Computed values

Formula & System & Functional & Remark & Result \\
\hline
amorphous InGaZnO4 with 6.9 OH/nm² & reaction O-Mg(C5H5)* + H2O → O-Mg(OH)* + CpH (co-reactant's ligand exchange; following O-H* + MgCp2 → O-Mg(C5H5)* + CpH; the grafted Mg is bonded to one O and one OH of the surface), 1.16 nm² cell & HSE06-D3(BJ)//r2SCAN+rVV10 & r2SCAN+rVV10 missed its lab check on barriers; one patch of a glass that a learned potential made & activation barrier relative to the adsorbed state 0.75 eV; apparent activation energy (TS relative to the separated reactants) -0.16 eV; barrier for the back reaction of the adsorbed products 0.27 eV; overall barrier height, largest energy difference between any state and a later, higher one, counting desorption 1.30 eV \\
fluorinated α-Al2O3(0001), with 15.3 F per nm² & ligand transfer F* + SiCl4 → Cl* + SiFCl3, which hands Cl to a top Al atom (originally bonded to 3 O and 3 F), 1.37 nm² cell & ωB97M-V//r2SCAN+rVV10 & r2SCAN+rVV10 missed its lab check on barriers; a higher saddle may lie on the way; a surface atom is also pulled from its site & activation barrier relative to the adsorbed state 3.15 eV; energy of the transition state relative to the isolated reactants 2.80 eV; ETS − E_products(ads) 1.08 eV; maximum energy climb along the path through desorption, from any state to a later one 3.15 eV \\
amorphous HfO2 with 6.7 OH/nm² & reaction Ru(PhEt)(Et-chd) → Ru(PhEt)* + Et-chd (Ru(PhEt)(Et-chd) = (1-ethyl-1,4-cyclohexadiene)(ethylbenzene)ruthenium), 1.19 nm² cell & r2SCAN+rVV10 & this method missed its lab check on barriers; a higher saddle may lie on the way; a lower path may exist; a structure isn't fully relaxed; crowded by its periodic images; one patch of a glass that a learned potential made; the saddle may be that of another motion & activation energy from the adsorbed state 2.55 eV \\
amorphous HfF4 & ligand transfer F* + SiCl2(CH3)2 → Cl* + SiFCl(CH3)2, which hands Cl to a top Hf atom (originally bonded to 6 F), 1.39 nm² cell & r2SCAN+rVV10 & this method missed its lab check on barriers; one site of one small amorphous model & activation barrier relative to the adsorbed state 0.64 eV; energy of the transition state relative to the isolated reactants -0.14 eV; ETS − E_products(ads) 0.90 eV; maximum energy climb along the path through desorption, from any state to a later one 0.75 eV \\